NiCo2Cu (#123) was studied in LAK, where its magnetization M equals 1.12 μ_B/atom.

Within r2SCAN, MoMnP2 (#164) is found to have a magnetization M of 0.51 μ_B/atom.